GdCuO3 [Pbcm] by DFT (r2SCAN) => energy of formation -2.24 eV/atom
CoMoP [Pnma] by DFT (r2SCAN) => energy of formation -0.56 eV/atom
magnesium molybdate (MgMoO₄) [P1̄] by r2SCAN+U => energy of formation -2.40 eV/atom; vs measured: MgMoO4 (C2/m): formation enthalpy -1400.8 kJ/mol (298 K)
SnGa₂MoTa₈ [Cccm] by DFT-PBEsol => energy of formation -0.10 eV/atom
AgAlSe2 [P212121] by r2SCAN+rVV10 => energy of formation -0.69 eV/atom
Sn₂CuRh₂ZrHfLi [R3m] by r2SCAN+rVV10 => energy of formation -0.69 eV/atom
La₂Ba₃Ge₂S₄ [R3̄m] by r2SCAN+rVV10 => energy of formation -1.94 eV/atom
Cd2HfO4 [Pnma] by DFT (r2SCAN) => energy of formation -2.25 eV/atom
ReMoTa₄N₄ [Cmmm] by DFT (r2SCAN) => energy of formation -1.03 eV/atom
Al₅Ag [R3̄m] by revTPSS => energy of formation -0.01 eV/atom
Lu2Si2O7 [P-31m] by r2SCAN0 => energy of formation -3.38 eV/atom
ordered Hf₀.₂₅Ti₀.₇₅O₂ [Cm] by HSE06+D3 => energy of formation -3.28 eV/atom
MoW₂B₆ [Cmcm] by DFT (r2SCAN) => energy of formation -0.36 eV/atom
Ca3Fe2O7 [P21] by DFT (r2SCAN) => energy of formation -2.44 eV/atom
AlAgSrSb₂ [P3m1] by hybrid DFT (HSE06) => energy of formation -0.51 eV/atom
InScSrO₄ [Pmc2₁] by DFT (r2SCAN) => energy of formation -2.94 eV/atom